Calculated properties

Nb3NiSi3 in C2/m by DFT-r2SCAN => volume per atom 15 Å3/atom
orthorhombic InY$_{3}$ in Immm, No. 71 by DFT-r2SCAN => volume per atom 30 Å3/atom
triclinic FeMnTlCl$_{5}$ in P-1, No. 2 by r2SCAN+U+rVV10 => volume per atom 25 Å3/atom
monoclinic Sn$_{2}$Ga$_{2}$Ca$_{3}$ in C2/m, No. 12 by DFT-r2SCAN => volume per atom 27 Å3/atom
Pb3O(BO3)F in Pbcm by r2SCAN+rVV10 => volume per atom 16 Å3/atom
monoclinic IrMg$_{5}$ in C2/m, No. 12 by DFT-r2SCAN => volume per atom 19 Å3/atom
cubic NiCoTiHf in F-43m, No. 216 by DFT-r2SCAN => volume per atom 15 Å3/atom
orthorhombic Pt$_{2}$Sc$_{3}$Y in Pmc2$_{1}$, No. 26 by DFT-r2SCAN => volume per atom 21 Å3/atom
rhombohedral Pd$_{3}$Te$_{2}$Se$_{6}$ in R-3, No. 148 by DFT-r2SCAN => volume per atom 23 Å3/atom
monoclinic Ga$_{4}$Rh$_{2}$Ca$_{3}$ in C2/m, No. 12 by DFT-r2SCAN => volume per atom 21 Å3/atom
cubic BiPd$_{7}$ in Fm-3m, No. 225 by DFT-r2SCAN => volume per atom 16 Å3/atom
monoclinic ZrIn$_{2}$Br$_{4}$Cl$_{2}$ in C2/m, No. 12 by r2SCAN+rVV10 => volume per atom 30 Å3/atom
orthorhombic Ru$_{5}$MoTi$_{6}$ in Immm, No. 71 by DFT-r2SCAN => volume per atom 15 Å3/atom
triclinic Ni$_{5}$Na$_{3}$O$_{10}$ in P-1, No. 2 by r2SCAN+U => volume per atom 11 Å3/atom
orthorhombic K$_{4}$PI in Pnma, No. 62 by r2SCAN+rVV10 => volume per atom 38 Å3/atom
triclinic LiAg$_{2}$BF$_{6}$ in P1, No. 1 by DFT-r2SCAN => volume per atom 13 Å3/atom